RPBE predicts that a neutral sulfur monovacancy (next to 1 Li and 3 Zr) in LiCuZr4S8 [I-4m2] (28-atom cell, from the pure elements) (remark: doubtful: it includes the strain energy of another functional's geometry) has a defect formation energy of 3.53 eV.